PBE run on monoclinic FeHfTa2O8 [P2] finished: largest atomic moment = 3.33 μB, magnetisation = 0.00 T, lead of parallel spins over the best other order = -3 meV per magnetic atom